Simulation summary

Q: What does DFT-PBEsol give for CuPt-type PdAg?
A: The V/N is 15.5 Å^3/atom.